formula	symmetry	case	theory	result
K2TiRuO6	Fm-3m, #225	neutral interstitial B atom (B_{i}), 40-atom supercell	PBEsol	DOS near EF (about ±0.4 eV) 0.419 states/eV per atom
Mg6Ir2Ag(11-20) surface	P-3m1, #164	4.5-Å-thick slab	PBEsol	theoretical VBM–CBM gap 0.00 eV